Calculations on the gas-phase dissociative ionization e⁻ + SiMe2(SH) → SiMe2⁺ + SH + 2 e⁻ with PBE0-D3(BJ)//ωB97X-D3(BJ) (remark: not checked against measurements) yield a thermochemical threshold at 0 K of 10.62 eV.